crystal & space group & system & method & remark & result \\
\hline
nickel monosilicide & - & thin film exposing the (001) face, around 11 Å in thickness & optB88-vdW & - & density of states within about 0.2 eV of the Fermi level 0.390 states/eV per atom \\
O1 Zr2(0 0 1) surface & P4$_2$/mnm & film thickness 6.5 Å & DFT-PBEsol & - & density of states within about 0.2 eV of the Fermi level 0.922 states/eV per atom \\
Ba2Zn2Al & C2/m & (010) surface, 9.9 Å film & DFT-r2SCAN & - & density of states within about 0.2 eV of the Fermi level 0.604 states/eV per atom \\
Ti3Al & Pmmn & - & BLYP & - & density of states within about 0.2 eV of the Fermi level 0.991 states/eV per atom \\
Co1 Ni1 Ru2(11$\bar{2}$0) surface & P$\bar{6}$m2 & film thickness 3.9 Å & PBEsol+SOC & - & density of states within about 0.2 eV of the Fermi level 1.519 states/eV per atom; largest spin moment on one atom 1.686 μB; largest orbital moment on one atom, in size 0.091 μB \\
YScCu & P4/nmm & (101) surface, 11.1 Å film & DFT-HSE06 & - & density of states within about 0.2 eV of the Fermi level 0.782 states/eV per atom \\
Al4 Ni1 Pt1 Ru2(1 1 0) surface & P4/mmm & film thickness 10.6 Å & rev-vdW-DF2 & doubtful & density of states within about 0.2 eV of the Fermi level 0.473 states/eV per atom \\
Co2 Ir1 W1 & - & thin film exposing the (010) face, ~9 Å thick ({10-10} of the parent hexagonal lattice), outermost Ir replaced by Ru & DFT-HSE06 & - & density of states within about 0.2 eV of the Fermi level 0.382 states/eV per atom; spin polarisation near the Fermi level -11.17 %; largest spin moment on one atom 1.829 μB \\
Cu1 Ni3(1 0 0) surface & Imm2 & film thickness 4.9 Å & DFT-PBEsol & - & density of states within about 0.2 eV of the Fermi level 1.702 states/eV per atom; spin polarisation near the Fermi level -75.78 %; largest spin moment on one atom 0.692 μB \\
Hf1 P2 Sc1(1 1 0) surface & I4$_1$/amd & film thickness 3.7 Å & DFT-HSE06 & doubtful & density of states within about 0.2 eV of the Fermi level 0.367 states/eV per atom \\
Pt1 Si2 Ti1(0 1 0) surface & Pmn2$_1$ & film thickness 16.7 Å & BEEF-vdW & - & density of states within about 0.2 eV of the Fermi level 0.600 states/eV per atom \\
Al1 Ca5 Mg4(1 1 0) surface & P4/mmm & film thickness 8.2 Å & DFT-r2SCAN & - & density of states within about 0.2 eV of the Fermi level 0.787 states/eV per atom \\
Ga3 Ni1 Sr1(1 0 0) surface & I4mm & film thickness 8.5 Å & DFT-PBEsol & - & density of states within about 0.2 eV of the Fermi level 0.611 states/eV per atom \\
L12 Pu$_3$Ga & - & - & EV93 & not the ground state & density of states within about 0.2 eV of the Fermi level 2.329 states/eV per atom; mean Fermi velocity 1.260 10⁵ m/s; spin polarisation near the Fermi level 73.01 %; largest spin moment on one atom 5.477 μB \\
CsCl-type ErZn(1 1 0) surface & - & film thickness 7.4 Å & DFT-PBEsol & doubtful & density of states within about 0.2 eV of the Fermi level 3.570 states/eV per atom \\
Ba2 Ge1 Sn1 & Amm2 & - & DFT-PBEsol & - & density of states within about 0.2 eV of the Fermi level 0.387 states/eV per atom; mean Fermi velocity 3.021 10⁵ m/s \\
Ag2 Au1 Sn4(0 0 1) surface & C2/m & film thickness 16.6 Å & DFT-PBEsol & - & density of states within about 0.2 eV of the Fermi level 0.408 states/eV per atom \\
Cu1 Ga1 N2 Ti4(11$\bar{2}$0) surface & P$\bar{6}$m2 & film thickness 7.4 Å & DFT (LDA) & - & density of states within about 0.2 eV of the Fermi level 0.664 states/eV per atom \\
C3 Mo4(11$\bar{2}$0) surface & R3m & film thickness 4.5 Å & DFT-PBEsol & - & density of states within about 0.2 eV of the Fermi level 0.652 states/eV per atom \\
Sr1 Zn1(0 0 1) surface & Pnma & film thickness 6.2 Å & r2SCAN+D3(BJ)-ATM & doubtful & density of states within about 0.2 eV of the Fermi level 0.675 states/eV per atom \\
C1 N2 V1 W2(11$\bar{2}$0) surface & P$\bar{6}$m2 & film thickness 8.5 Å & optB88-vdW & - & density of states within about 0.2 eV of the Fermi level 0.446 states/eV per atom \\
Ca2 In1 Pd4 Sn1 & P$\bar{3}$m1 & - & DFT-PBEsol & - & density of states within about 0.2 eV of the Fermi level 0.472 states/eV per atom; shear modulus (Hill average) 32.84 GPa; Young's modulus (Hill average) 86.58 GPa; elastic constant C11 151.4 GPa; elastic constant C12 82.97 GPa; elastic constant C13 46.89 GPa \\
Ga4 Pd1 Sc5(1 1 0) surface & P4/mmm & film thickness 9.4 Å & r2SCAN+SOC & - & density of states within about 0.2 eV of the Fermi level 0.743 states/eV per atom \\
ScZr4Cu & P4/mmm & - & vdW-DF3-opt1 & - & density of states within about 0.2 eV of the Fermi level 1.230 states/eV per atom \\
Rh3 W1(10$\bar{1}$0) surface & P6$_3$/mmc & film thickness 14.1 Å & DFT-r2SCAN & - & density of states within about 0.2 eV of the Fermi level 0.797 states/eV per atom \\
Y2CoZn & P4/mmm & (110) surface, 9.6 Å film & DFT-PBEsol & - & density of states within about 0.2 eV of the Fermi level 0.838 states/eV per atom; largest spin moment on one atom 0.000 μB \\
Si6 Ta1 V1 W1(0 1 0) surface & Fmm2 & film thickness 11.9 Å & DFT-r2SCAN & - & density of states within about 0.2 eV of the Fermi level 0.476 states/eV per atom \\
Au1 Cu1 In1 Pt1(1 0 0) surface & I$\bar{4}$m2 & film thickness 9.9 Å & DFT (LDA) & doubtful & density of states within about 0.2 eV of the Fermi level 0.402 states/eV per atom \\
chromium gallium carbide(11$\bar{2}$0) surface & R$\bar{3}$m & film thickness 4.3 Å & DFT-PBEsol & - & density of states within about 0.2 eV of the Fermi level 0.927 states/eV per atom; spin polarisation near the Fermi level 29.57 % \\
Al4 Ni1 Sc1(1 1 0) surface & P2$_1$/m & film thickness 7.6 Å & BEEF-vdW & - & density of states within about 0.2 eV of the Fermi level 0.586 states/eV per atom \\
NiCu5 & Amm2 & (010) surface, 7.5 Å film & r2SCAN+rVV10 & - & density of states within about 0.2 eV of the Fermi level 0.418 states/eV per atom \\
Ca1 La3 Pt2(1 1 0) surface & Pmc2$_1$ & film thickness 13.0 Å & WC & - & density of states within about 0.2 eV of the Fermi level 1.012 states/eV per atom \\